Computed values

Within r²SCAN+U, MnIn(BF₄)F₂ in C2 is found to have a Vzz(Mn) of -12.7 ×10²¹ V/m², an asymmetry parameter of the electric field gradient at Mn of 0.13, a Mn quadrupolar coupling magnitude of 102 MHz, a frequency of the uppermost Mn NQR line of 30.4 MHz, a Vzz(In) of 13.4 ×10²¹ V/m² and an asymmetry parameter of the electric field gradient at In of 0.36.
K₂Re₃Se₆ in C2/c was studied in r²SCAN, where its me* at 5° from c equals 0.86 m_0, its conduction-band effective mass 5° off the bc-plane normal equals 2.5 m_0 and its electron mass parallel to the b-axis equals 8.3 m_0.
NH₄InCl₄ in I4₁/a was studied in r²SCAN+rVV10, where its number of electrons in occupied 2p states per N atom equals 4.2, its N 2p-band center vs. VBM (occupied states) equals -6.90 eV, its number of electrons in occupied 1s states per H atom equals 0.4, its H 1s-band center vs. VBM (occupied states) equals -6.90 eV, its number of electrons in occupied 5s states per In atom equals 0.8 and its In 5s-band center vs. VBM (occupied states) equals -5.87 eV.
ScRuZn in I4mm was studied in r²SCAN, where its plasma energy equals 3.71 eV, its rms Fermi velocity ⟨v_F²⟩^(1/2) equals 3.73 ×10⁵ m/s, its ρλ equals 14.1 ×10⁻¹⁶ Ω m², its smallest principal plasma frequency equals 2.67 eV, its ħω_p (max) equals 5.20 eV and its resistivity–mean free path product along the best axis equals 7.60 ×10⁻¹⁶ Ω m².
Rh₄Zn₃Sn in P4/mmm was studied in r²SCAN, where its number of electrons in occupied 4d states per Rh atom equals 8.7, its rhodium 4d band centre (filled states only, Fermi level at zero) equals -2.27 eV, its number of electrons in occupied 3d states per Zn atom equals 10, its zinc 3d band centre (filled states only, Fermi level at zero) equals -6.97 eV, its number of electrons in occupied 5s states per Sn atom equals 1.3 and its tin 5s band centre (filled states only, Fermi level at zero) equals -8.62 eV.
Sc₂AgGa in Fm3̄m was studied in r²SCAN, where its density of states at the Fermi level equals 0.55 per eV per atom.
ZrTiCo in Imma was studied in r²SCAN, where its Zr 4d PDOS at EF (states/eV/Zr atom) equals 0.69, its Ti 3d PDOS at EF (states/eV/Ti atom) equals 0.75 and its Co 3d PDOS at EF (states/eV/Co atom) equals 0.37.
NbCoNiPt in Pmmm was studied in r²SCAN + spin-orbit coupling, where its magnetic anisotropy constant K equals 0.54 MJ/m³ and its magnetocrystalline energy equals 0.18 meV per magnetic atom.